Relaxed structures from a DFT study of Br on Se's site at the I2 stacking fault on (0001) in CdSe (P63mc)

They can include metastable forms, forms that only their symmetry keeps from distorting, and reference structures, such as a clean host or a free molecule. Many lattices were held, and may come from another functional. Learned potentials proposed many of the starting structures, and made any amorphous part.

A periodic cell with the fault and a point defect at one site (1 Br, 96 Cd and 95 Se atoms, charge +1), relaxed in r2SCAN:
192
Lattice="13.0401 -7.5287 0 0 15.0574 0 -2.1733 -1.2548 28.355" pbc="T T T"
Cd 0.006 0.006 0.011
Cd 4.349 0.007 0.009
Cd 2.178 3.767 0.008
Se 6.517 -3.762 2.658
Se 10.864 -3.762 2.661
Se 0.002 0.005 2.676
Se 4.34 0.005 2.674
Se 8.691 0.003 2.659
Se 2.17 3.762 2.674
Se 6.517 3.767 2.662
Se 10.864 3.766 2.658
Se -0.003 7.531 2.658
Se 4.345 7.531 2.659
Se 8.691 7.532 2.658
Se 2.171 11.295 2.661
Cd 10.861 -6.271 3.529
Cd 4.344 -2.51 3.529
Cd 8.689 -2.506 3.525
Cd 6.519 1.257 3.529
Cd 10.864 1.257 3.526
Cd -0.005 5.024 3.528
Cd 4.345 5.023 3.528
Cd 8.692 5.022 3.525
Cd 2.17 8.785 3.525
Cd 6.517 8.786 3.527
Cd -0.004 12.548 3.529
Cd 2.171 1.258 3.559
Se 10.854 -6.275 6.201
Se 4.339 -2.516 6.201
Se 8.682 -2.511 6.195
Se 2.165 1.253 6.235
Se 6.516 1.254 6.201
Se 10.858 1.252 6.196
Se -0.012 5.019 6.2
Se 4.341 5.02 6.2
Se 8.687 5.018 6.195
Se 2.165 8.778 6.195
Se 6.512 8.781 6.196
Se -0.01 12.541 6.201
Cd 6.514 -3.769 7.066
Cd 10.853 -3.765 7.06
Cd -0.023 -0.011 7.062
Cd 4.352 -0.01 7.062
Cd 8.688 -0.004 7.065
Cd 2.164 3.779 7.062
Cd 6.515 3.765 7.06
Cd 10.854 3.759 7.066
Cd -0.01 7.53 7.065
Cd 4.339 7.53 7.065
Cd 8.681 7.525 7.066
Cd 2.164 11.285 7.06
Se 6.514 -3.771 9.739
Se 10.847 -3.762 9.736
Se 8.689 -0.007 9.738
Se 6.526 3.767 9.735
Se 10.858 3.757 9.739
Se -0.008 7.527 9.738
Se 4.34 7.526 9.738
Se 8.684 7.523 9.739
Se 2.166 11.274 9.735
Se -0.035 -0.02 9.751
Se 4.367 -0.02 9.752
Se 2.166 3.792 9.751
Cd 2.166 1.251 10.355
Cd 10.836 -6.259 10.604
Cd 4.333 -2.543 10.604
Cd 8.674 -2.509 10.621
Cd 10.858 1.249 10.612
Cd 6.536 1.27 10.603
Cd -0.036 5.024 10.603
Cd 4.368 5.024 10.603
Cd 8.698 5.02 10.622
Cd 2.166 8.766 10.621
Cd 6.512 8.778 10.611
Cd -0.002 12.514 10.604
Se 10.852 -6.302 13.276
Se 4.371 -2.513 13.276
Se 8.7 -2.521 13.287
Se 6.53 1.226 13.275
Se 10.864 1.249 13.279
Br 2.171 1.25 13.292
Se 0.012 5.036 13.276
Se 4.33 5.037 13.276
Se 8.681 5.007 13.288
Se 2.17 8.79 13.287
Se 6.517 8.778 13.279
Se -0.029 12.545 13.276
Cd 8.678 -5.028 14.179
Cd 6.544 -1.275 14.208
Cd 10.861 -1.249 14.179
Cd 8.703 2.501 14.181
Cd 2.171 6.299 14.207
Cd 6.521 6.28 14.18
Cd 10.838 6.254 14.208
Cd -0.011 10.026 14.178
Cd 4.352 10.025 14.179
Cd 2.171 -1.49 14.26
Cd -0.204 2.621 14.261
Cd 4.548 2.622 14.261
Se 8.705 -5.027 16.835
Se 10.878 -1.262 16.836
Se 8.689 2.501 16.837
Se 6.514 6.267 16.837
Se 0.003 10.045 16.835
Se 4.351 10.045 16.835
Se 6.538 -1.266 16.853
Se 2.176 -1.243 16.865
Se 0.015 2.5 16.864
Se 4.338 2.5 16.865
Se 2.177 6.288 16.852
Se 10.855 6.262 16.852
Cd 6.532 -3.781 17.741
Cd 8.713 -0.004 17.743
Cd 10.862 3.747 17.741
Cd -0.004 7.54 17.74
Cd 4.357 7.54 17.742
Cd 8.681 7.525 17.741
Cd 2.177 11.283 17.75
Cd 10.864 -3.763 17.75
Cd -0.025 -0.019 17.752
Cd 4.378 -0.019 17.752
Cd 2.177 3.794 17.752
Cd 6.531 3.766 17.752
Se 6.531 -3.765 20.393
Se 10.876 -3.763 20.399
Se 0.009 0.001 20.399
Se 4.356 0.001 20.4
Se 8.704 0.002 20.395
Se 2.182 3.766 20.399
Se 6.529 3.765 20.4
Se 10.875 3.764 20.394
Se 0.008 7.533 20.393
Se 4.357 7.532 20.394
Se 8.701 7.53 20.394
Se 2.182 11.295 20.398
Cd 8.702 -5.02 21.287
Cd 2.182 -1.255 21.289
Cd 6.533 -1.256 21.282
Cd 10.878 -1.251 21.284
Cd 0.008 2.511 21.289
Cd 4.357 2.511 21.289
Cd 8.705 2.51 21.286
Cd 2.183 6.28 21.281
Cd 6.53 6.278 21.286
Cd 10.872 6.273 21.283
Cd 0.007 10.04 21.287
Cd 4.358 10.04 21.284
Se 8.703 -5.016 23.941
Se 6.528 -1.251 23.937
Se 10.876 -1.252 23.939
Se 2.181 -1.25 23.942
Se 0.009 2.511 23.942
Se 4.354 2.513 23.942
Se 8.703 2.514 23.94
Se 2.181 6.277 23.936
Se 6.53 6.278 23.94
Se 10.876 6.278 23.938
Se 0.008 10.044 23.941
Se 4.354 10.044 23.939
Cd 6.529 -3.761 24.818
Cd 10.876 -3.761 24.822
Cd 0.007 0.003 24.826
Cd 4.356 0.003 24.823
Cd 8.702 0.003 24.815
Cd 2.181 3.769 24.822
Cd 6.529 3.768 24.817
Cd 10.876 3.771 24.823
Cd 0.009 7.533 24.817
Cd 4.355 7.533 24.815
Cd 8.705 7.532 24.823
Cd 2.182 11.298 24.823
Se 6.524 -3.759 27.477
Se 10.873 -3.762 27.482
Se 0.003 0.004 27.485
Se 4.348 0.004 27.482
Se 8.697 0.005 27.475
Se 2.175 3.768 27.482
Se 6.523 3.769 27.477
Se 10.871 3.773 27.482
Se 0.004 7.534 27.477
Se 4.35 7.534 27.475
Se 8.701 7.532 27.483
Se 2.177 11.302 27.482
Cd 4.35 -5.014 28.348
Cd 6.524 -1.249 28.349
Cd 8.697 2.515 28.348
Cd -2.17 6.279 28.348
Cd 2.177 6.279 28.349
Cd 6.524 6.28 28.348
Cd 8.697 -5.014 28.351
Cd 4.35 2.515 28.351
Cd 0.004 10.043 28.351

A periodic cell with the fault and a point defect at one site (1 Br, 96 Cd and 95 Se atoms, charge +1), relaxed in r2SCAN:
192
Lattice="13.0401 -7.5287 0 0 15.0574 0 -2.1733 -1.2548 28.355" pbc="T T T"
Cd 6.523 -3.764 0.01
Cd 10.872 -3.765 0.013
Cd 0.005 0 0.013
Cd 4.35 -0.001 0.012
Cd 8.697 -0.001 0.008
Cd 2.177 3.763 0.012
Cd 6.523 3.763 0.018
Cd 10.871 3.763 0.007
Cd 0.004 7.527 0.011
Cd 4.35 7.528 0.008
Cd 8.698 7.528 0.007
Cd 2.178 11.293 0.012
Se 6.518 -3.769 2.669
Se 10.867 -3.769 2.671
Se 0.001 -0.004 2.672
Se 4.346 -0.005 2.672
Se 8.69 -0.005 2.668
Se 2.174 3.758 2.672
Se 6.518 3.758 2.676
Se 10.865 3.759 2.667
Se -0.001 7.521 2.67
Se 4.346 7.52 2.668
Se 8.692 7.522 2.667
Se 2.174 11.288 2.671
Cd 10.865 -6.281 3.539
Cd 4.346 -2.514 3.545
Cd 8.692 -2.515 3.539
Cd 2.174 1.25 3.549
Cd 6.518 1.248 3.549
Cd 10.865 1.248 3.537
Cd 0.001 5.012 3.546
Cd 4.345 5.013 3.549
Cd 8.692 5.013 3.545
Cd 2.173 8.777 3.539
Cd 6.519 8.778 3.538
Cd -0.002 12.542 3.539
Se 10.86 -6.282 6.204
Se 4.34 -2.514 6.21
Se 8.687 -2.517 6.204
Se 2.169 1.248 6.215
Se 6.512 1.248 6.214
Se 10.86 1.247 6.203
Se -0.003 5.01 6.21
Se 4.341 5.01 6.214
Se 8.685 5.01 6.21
Se 2.167 8.776 6.204
Se 6.513 8.776 6.203
Se -0.007 12.54 6.204
Cd 6.514 -3.773 7.071
Cd 10.859 -3.773 7.071
Cd -0.008 -0.009 7.071
Cd 4.34 -0.008 7.086
Cd 8.688 -0.008 7.071
Cd 2.168 3.756 7.086
Cd 6.514 3.757 7.085
Cd 10.861 3.756 7.071
Cd -0.007 7.521 7.071
Cd 4.341 7.522 7.071
Cd 8.686 7.522 7.071
Cd 2.166 11.285 7.071
Se 6.515 -3.768 9.741
Se 10.86 -3.77 9.741
Se -0.012 -0.007 9.743
Se 8.692 -0.007 9.742
Se 10.861 3.758 9.741
Se -0.005 7.525 9.741
Se 4.34 7.53 9.743
Se 8.685 7.526 9.741
Se 2.165 11.289 9.741
Se 4.341 -0.003 9.759
Se 2.169 3.759 9.759
Se 6.512 3.759 9.758
Cd 10.857 -6.278 10.606
Cd 4.34 -2.52 10.602
Cd 8.688 -2.517 10.606
Cd 2.156 1.244 10.603
Cd 6.525 1.244 10.603
Cd 10.863 1.25 10.606
Cd -0.012 5.017 10.602
Cd 4.341 5.027 10.604
Cd 8.692 5.018 10.601
Cd 2.165 8.782 10.606
Cd 6.515 8.782 10.607
Cd -0.008 12.54 10.606
Se 10.861 -6.273 13.278
Se 4.343 -2.527 13.276
Se 8.689 -2.511 13.278
Se 2.144 1.24 13.291
Se 6.541 1.24 13.292
Se 10.864 1.255 13.278
Se -0.019 5.027 13.276
Se 4.343 5.047 13.292
Se 8.704 5.028 13.275
Se 2.168 8.784 13.278
Se 6.517 8.785 13.278
Se -0.005 12.547 13.278
Cd 4.342 2.508 13.917
Cd 2.176 -1.284 14.145
Cd 6.508 -1.283 14.145
Cd -0.025 2.53 14.145
Cd 8.711 2.531 14.145
Cd 2.141 6.281 14.145
Cd 6.545 6.282 14.145
Cd 8.689 -5.019 14.152
Cd 10.848 -1.246 14.164
Cd 10.876 6.283 14.165
Cd -0.004 10.039 14.152
Cd 4.342 10.022 14.164
Se 8.695 -5.013 16.819
Se 10.876 -1.253 16.83
Se 2.146 -1.248 16.817
Se 6.55 -1.248 16.817
Se -0.012 2.49 16.817
Br 4.349 2.514 16.841
Se 8.708 2.49 16.817
Se 2.19 6.303 16.817
Se 6.507 6.303 16.818
Se 10.86 6.275 16.83
Se 0.002 10.045 16.819
Se 4.348 10.052 16.83
Cd 6.53 -3.767 17.721
Cd 10.857 -3.761 17.721
Cd 10.88 3.768 17.722
Cd -0.002 7.547 17.72
Cd 8.698 7.547 17.722
Cd 2.168 11.29 17.721
Cd 4.349 -0.234 17.806
Cd -0.024 -0.009 17.759
Cd 8.72 -0.008 17.759
Cd 1.966 3.891 17.806
Cd 6.731 3.89 17.808
Cd 4.349 7.562 17.759
Se 6.525 -3.756 20.379
Se 10.873 -3.756 20.379
Se 0.004 0.008 20.405
Se 4.352 0.005 20.412
Se 8.7 0.007 20.404
Se 2.177 3.773 20.412
Se 6.528 3.774 20.414
Se 10.872 3.772 20.38
Se 0.006 7.536 20.379
Se 4.352 7.537 20.405
Se 8.699 7.536 20.38
Se 2.179 11.301 20.379
Cd 8.699 -5.011 21.276
Cd 2.165 -1.262 21.3
Cd 6.539 -1.262 21.3
Cd 10.88 -1.251 21.284
Cd -0.014 2.514 21.301
Cd 4.353 2.517 21.29
Cd 8.72 2.513 21.301
Cd 2.173 6.301 21.3
Cd 6.532 6.301 21.301
Cd 10.865 6.278 21.285
Cd 0.006 10.046 21.276
Cd 4.353 10.055 21.284
Se 8.701 -5.014 23.932
Se 2.18 -1.25 23.948
Se 6.527 -1.251 23.948
Se 10.877 -1.25 23.937
Se 0.006 2.515 23.948
Se 4.354 2.515 23.936
Se 8.702 2.516 23.949
Se 2.18 6.28 23.948
Se 6.529 6.28 23.949
Se 10.873 6.279 23.938
Se 0.007 10.044 23.931
Se 4.354 10.046 23.937
Cd 6.53 -3.764 24.83
Cd 10.869 -3.758 24.83
Cd 0.003 0.003 24.831
Cd 4.354 0.005 24.833
Cd 8.706 0.003 24.829
Cd 2.181 3.771 24.833
Cd 6.527 3.77 24.833
Cd 10.88 3.772 24.831
Cd 0.004 7.539 24.831
Cd 4.354 7.54 24.829
Cd 8.705 7.538 24.831
Cd 2.179 11.294 24.829
Se 6.525 -3.766 27.485
Se 10.871 -3.765 27.485
Se 0.004 -0.001 27.486
Se 4.35 0.001 27.486
Se 8.698 -0.002 27.484
Se 2.179 3.762 27.486
Se 6.521 3.762 27.486
Se 10.872 3.765 27.486
Se 0.004 7.529 27.486
Se 4.35 7.529 27.484
Se 8.699 7.529 27.486
Se 2.177 11.293 27.484

A periodic cell with the fault and a point defect at one site (1 Br, 96 Cd and 95 Se atoms, charge +1), relaxed in r2SCAN:
192
Lattice="13.0401 -7.5287 0 0 15.0574 0 -2.1733 -1.2548 28.355" pbc="T T T"
Cd -0.001 -0.001 0.016
Se 6.516 -3.77 2.649
Se 8.687 -0.003 2.65
Se 6.51 3.759 2.65
Se -0.006 7.529 2.649
Se 4.34 7.525 2.65
Se 10.86 -3.764 2.657
Se -0.007 -0.003 2.693
Se 4.343 -0.005 2.656
Se 2.167 3.764 2.656
Se 10.858 3.759 2.658
Se 8.684 7.524 2.658
Se 2.17 11.288 2.657
Cd 10.846 -6.269 3.522
Cd 4.346 -2.517 3.515
Cd 8.684 -2.51 3.519
Cd 10.859 1.247 3.519
Cd 2.181 1.259 3.52
Cd 6.517 1.252 3.519
Cd -0.007 5.022 3.516
Cd 4.342 5.018 3.519
Cd 8.681 5.012 3.515
Cd 2.168 8.776 3.519
Cd 6.509 8.781 3.519
Cd -0.006 12.528 3.521
Se 10.833 -6.26 6.213
Se 4.35 -2.52 6.19
Se 8.681 -2.511 6.192
Se 10.859 1.247 6.193
Se 2.194 1.268 6.211
Se 6.516 1.254 6.192
Se -0.008 5.029 6.19
Se 4.343 5.018 6.192
Se 8.675 5.01 6.19
Se 2.165 8.775 6.192
Se 6.509 8.782 6.193
Se -0.006 12.513 6.212
Cd -0.006 -0.003 6.824
Cd 6.52 -3.773 7.08
Cd 10.86 -3.736 7.062
Cd 4.365 -0.02 7.061
Cd 8.685 -0.003 7.068
Cd 10.833 3.748 7.06
Cd 2.164 3.792 7.061
Cd 6.505 3.757 7.078
Cd -0.008 7.534 7.08
Cd 4.339 7.525 7.068
Cd 8.662 7.509 7.06
Cd 2.193 11.275 7.061
Se 6.53 -3.772 9.748
Se 10.881 -3.74 9.735
Br -0.003 0 9.749
Se 4.355 -0.029 9.735
Se 8.69 0 9.737
Se 2.151 3.788 9.735
Se 6.503 3.756 9.746
Se 10.833 3.768 9.734
Se -0.003 7.543 9.748
Se 4.344 7.528 9.737
Se 8.678 7.5 9.734
Se 2.201 11.295 9.735
Cd 8.689 -2.498 10.636
Cd 6.527 1.249 10.635
Cd 10.854 1.248 10.635
Cd 4.344 5.03 10.635
Cd 2.18 8.776 10.636
Cd 6.507 8.778 10.635
Cd 10.66 -6.157 10.712
Cd 4.373 -2.527 10.669
Cd 2.373 1.371 10.712
Cd 8.66 5.001 10.668
Cd -0.004 5.053 10.67
Cd -0.003 12.312 10.712
Se 10.88 -6.28 13.317
Se 4.364 -2.518 13.313
Se 8.704 -2.513 13.293
Se 2.162 1.249 13.318
Se 6.512 1.249 13.292
Se 10.866 1.266 13.292
Se 0.001 5.039 13.314
Se 4.337 5.016 13.292
Se 8.676 5.01 13.312
Se 2.175 8.795 13.293
Se 6.529 8.778 13.293
Se 0 12.563 13.317
Cd 8.688 -5.015 14.203
Cd 2.202 -1.27 14.203
Cd 6.539 -1.255 14.198
Cd 10.859 -1.238 14.197
Cd 0.001 2.543 14.203
Cd 4.355 2.515 14.203
Cd 8.684 2.495 14.197
Cd 2.183 6.291 14.198
Cd 6.502 6.274 14.197
Cd 10.838 6.258 14.202
Cd 0.001 10.033 14.203
Cd 4.357 10.024 14.197
Se 2.18 -1.252 16.849
Se 6.53 -1.253 16.85
Se 10.871 -1.248 16.849
Se 0.006 2.513 16.85
Se 8.696 2.51 16.849
Se 2.18 6.281 16.849
Se 6.522 6.276 16.849
Se 10.871 6.276 16.848
Se 0.006 10.045 16.85
Se 4.355 10.038 16.849
Se 8.702 -5.018 16.85
Se 4.351 2.511 16.851
Cd 6.527 -3.763 17.737
Cd 10.873 -3.756 17.74
Cd 0.005 0.002 17.737
Cd 4.357 0.001 17.739
Cd 8.7 0.004 17.747
Cd 2.18 3.772 17.738
Cd 6.526 3.768 17.74
Cd 10.868 3.765 17.739
Cd 0.005 7.534 17.736
Cd 4.354 7.532 17.746
Cd 8.695 7.529 17.74
Cd 2.184 11.294 17.74
Se 6.53 -3.763 20.392
Se 10.875 -3.762 20.394
Se 0.007 0.003 20.391
Se 4.354 0.002 20.394
Se 8.701 0.006 20.4
Se 2.18 3.767 20.393
Se 6.53 3.769 20.395
Se 10.874 3.769 20.394
Se 0.008 7.534 20.392
Se 4.356 7.531 20.4
Se 8.702 7.531 20.395
Se 2.181 11.297 20.394
Cd 8.702 -5.017 21.276
Cd 2.18 -1.25 21.276
Cd 6.528 -1.253 21.272
Cd 10.876 -1.251 21.273
Cd 0.008 2.511 21.275
Cd 4.356 2.514 21.271
Cd 8.703 2.516 21.281
Cd 2.18 6.278 21.272
Cd 6.531 6.277 21.281
Cd 10.875 6.277 21.278
Cd 0.007 10.043 21.276
Cd 4.355 10.043 21.273
Se 8.7 -5.021 23.936
Se 2.175 -1.252 23.935
Se 6.525 -1.254 23.932
Se 10.873 -1.254 23.933
Se 0.005 2.507 23.935
Se 4.353 2.512 23.931
Se 8.701 2.514 23.94
Se 2.178 6.275 23.932
Se 6.529 6.276 23.94
Se 10.872 6.275 23.938
Se 0.003 10.042 23.936
Se 4.352 10.041 23.933
Cd 6.527 -3.764 24.804
Cd 10.873 -3.763 24.806
Cd 0.002 0 24.818
Cd 4.351 0.001 24.802
Cd 8.699 0.001 24.803
Cd 2.179 3.765 24.802
Cd 6.525 3.765 24.81
Cd 10.873 3.769 24.82
Cd 0.006 7.531 24.804
Cd 4.352 7.53 24.803
Cd 8.702 7.529 24.82
Cd 2.178 11.295 24.806
Se 6.521 -3.766 27.469
Se 10.866 -3.766 27.471
Se -0.006 -0.004 27.484
Se 4.345 -0.002 27.468
Se 8.692 -0.001 27.468
Se 2.172 3.763 27.468
Se 6.519 3.763 27.475
Se 10.866 3.768 27.486
Se -0.001 7.528 27.469
Se 4.346 7.527 27.468
Se 8.697 7.525 27.485
Se 2.172 11.292 27.471
Cd 8.692 -5.019 28.341
Cd 2.174 -1.256 28.339
Cd 6.519 -1.256 28.335
Cd 10.866 -1.255 28.334
Cd 0 2.51 28.339
Cd 4.344 2.507 28.335
Cd 8.692 2.506 28.341
Cd 2.173 6.272 28.335
Cd 6.517 6.273 28.341
Cd 0 10.035 28.341
Cd 4.347 10.036 28.334

A periodic cell with the fault and a point defect at one site (1 Br, 96 Cd and 95 Se atoms, charge +1), relaxed in r2SCAN:
192
Lattice="13.0401 -7.5287 0 0 15.0574 0 -2.1733 -1.2548 28.355" pbc="T T T"
Se 10.883 -3.74 2.645
Se 4.358 -0.03 2.644
Se 8.692 -0.001 2.646
Se 2.153 3.788 2.645
Se 10.834 3.767 2.645
Se 4.344 7.527 2.646
Se 8.677 7.499 2.645
Se 2.202 11.295 2.645
Se 6.529 -3.771 2.657
Br -0.004 -0.001 2.666
Se 6.508 3.757 2.656
Se -0.002 7.539 2.657
Cd 8.69 -2.498 3.547
Cd 6.529 1.249 3.546
Cd 10.856 1.247 3.547
Cd 4.347 5.029 3.546
Cd 2.18 8.774 3.547
Cd 6.506 8.779 3.546
Cd 10.658 -6.157 3.625
Cd 4.374 -2.527 3.585
Cd 2.376 1.371 3.623
Cd 8.663 5.001 3.587
Cd -0.002 5.05 3.586
Cd -0.001 12.312 3.623
Se 10.86 -6.275 6.233
Se 4.342 -2.511 6.23
Se 8.687 -2.511 6.205
Se 2.168 1.254 6.231
Se 6.514 1.254 6.204
Se 10.861 1.255 6.205
Se -0.007 5.021 6.231
Se 4.339 5.018 6.204
Se 8.685 5.018 6.231
Se 2.166 8.784 6.205
Se 6.514 8.783 6.204
Se -0.006 12.545 6.232
Cd 6.521 -3.77 7.111
Cd 10.854 -3.748 7.123
Cd -0.005 -0.002 7.12
Cd 4.359 -0.003 7.122
Cd 8.687 -0.001 7.101
Cd 2.173 3.78 7.122
Cd 6.505 3.759 7.111
Cd 10.848 3.75 7.123
Cd -0.007 7.538 7.112
Cd 4.34 7.528 7.101
Cd 8.669 7.525 7.123
Cd 2.179 11.279 7.122
Se 6.515 -3.765 9.764
Se 10.86 -3.765 9.771
Se -0.005 0 9.765
Se 4.343 0.003 9.771
Se 8.689 0 9.756
Se 2.17 3.765 9.77
Se 6.514 3.764 9.764
Se 10.861 3.765 9.772
Se -0.006 7.53 9.764
Se 4.341 7.53 9.756
Se 8.688 7.53 9.772
Se 2.167 11.293 9.771
Cd 8.685 -2.506 10.649
Cd -0.005 5.022 10.65
Cd 4.345 5.024 10.65
Cd 2.169 8.78 10.65
Cd 10.86 -6.273 10.658
Cd 4.344 -2.509 10.65
Cd 2.17 1.257 10.656
Cd 6.521 1.256 10.65
Cd 10.86 1.252 10.651
Cd 8.685 5.019 10.654
Cd 6.51 8.784 10.65
Cd -0.006 12.546 10.657
Se 10.867 -6.274 13.31
Se 4.345 -2.507 13.305
Se 8.692 -2.509 13.303
Se 2.172 1.256 13.308
Se 6.523 1.258 13.304
Se 10.865 1.256 13.305
Se 0 5.019 13.304
Se 4.348 5.023 13.304
Se 8.693 5.021 13.308
Se 2.171 8.786 13.304
Se 6.518 8.785 13.305
Se -0.001 12.551 13.309
Cd 8.692 -5.018 14.184
Cd 2.174 -1.253 14.19
Cd 6.52 -1.252 14.181
Cd 10.866 -1.254 14.181
Cd 0 2.512 14.19
Cd 4.348 2.513 14.18
Cd 8.695 2.512 14.189
Cd 2.173 6.276 14.18
Cd 6.521 6.277 14.189
Cd 10.865 6.275 14.192
Cd -0.002 10.04 14.185
Cd 4.345 10.041 14.181
Se 8.697 -5.02 16.843
Se 2.174 -1.251 16.848
Se 6.523 -1.251 16.839
Se 10.869 -1.254 16.84
Se 0.003 2.51 16.848
Se 4.351 2.513 16.84
Se 8.699 2.514 16.847
Se 2.176 6.277 16.839
Se 6.526 6.278 16.847
Se 10.87 6.277 16.85
Se 0 10.043 16.844
Se 4.348 10.042 16.84
Cd 6.523 -3.762 17.712
Cd 10.869 -3.762 17.719
Cd 0.001 0.002 17.73
Cd 4.35 0.004 17.715
Cd 8.697 0.002 17.714
Cd 2.177 3.768 17.715
Cd 6.523 3.767 17.719
Cd 10.87 3.77 17.731
Cd 0.002 7.532 17.713
Cd 4.349 7.532 17.714
Cd 8.699 7.531 17.73
Cd 2.175 11.295 17.719
Se 6.526 -3.762 20.378
Se 10.871 -3.763 20.384
Se 0.001 0 20.396
Se 4.351 0.002 20.38
Se 8.698 0.004 20.379
Se 2.176 3.767 20.38
Se 6.526 3.768 20.384
Se 10.872 3.772 20.396
Se 0.005 7.532 20.378
Se 4.352 7.531 20.379
Se 8.703 7.529 20.396
Se 2.177 11.296 20.383
Cd 6.525 -1.252 21.246
Cd 10.871 -1.252 21.245
Cd 4.35 2.512 21.245
Cd 2.178 6.277 21.246
Cd 4.352 10.041 21.244
Cd 8.696 -5.015 21.252
Cd 2.18 -1.252 21.251
Cd 0.005 2.513 21.252
Cd 8.698 2.511 21.251
Cd 6.523 6.277 21.251
Cd 10.872 6.277 21.282
Cd 0.005 10.039 21.252
Se 8.696 -5.015 23.923
Se 2.18 -1.255 23.923
Se 6.524 -1.253 23.916
Se 10.871 -1.25 23.915
Se 0.003 2.514 23.924
Se 4.347 2.51 23.915
Se 8.695 2.509 23.923
Se 2.177 6.276 23.915
Se 6.521 6.274 23.923
Se 0.006 10.037 23.923
Se 4.353 10.038 23.914
Se 10.871 6.275 23.959
Cd 6.52 -3.759 24.785
Cd 10.869 -3.757 24.781
Cd 0.017 0.009 24.788
Cd 4.354 0.003 24.784
Cd 8.697 -0.003 24.784
Cd 10.87 3.75 24.788
Cd 2.179 3.769 24.783
Cd 6.518 3.762 24.779
Cd 0.005 7.525 24.785
Cd 4.347 7.532 24.784
Cd 8.683 7.538 24.787
Cd 2.182 11.29 24.78
Se 6.517 -3.762 27.458
Se 10.868 -3.753 27.455
Se 0.03 0.015 27.479
Se 4.353 0.003 27.457
Se 8.696 -0.005 27.457
Se 10.869 3.732 27.479
Se 2.18 3.766 27.457
Se 6.511 3.758 27.454
Se 0.001 7.523 27.458
Se 4.344 7.531 27.457
Se 8.667 7.544 27.478
Se 2.185 11.286 27.455
Cd 10.869 6.273 28.086
Cd 4.355 -5.024 28.344
Cd 8.696 -4.989 28.327
Cd 2.202 -1.272 28.326
Cd 6.522 -1.255 28.332
Cd 0.001 2.54 28.326
Cd 4.342 2.506 28.344
Cd 8.668 2.496 28.327
Cd -2.172 6.281 28.345
Cd 2.175 6.273 28.332
Cd 6.496 6.257 28.327
Cd 0.029 10.023 28.327
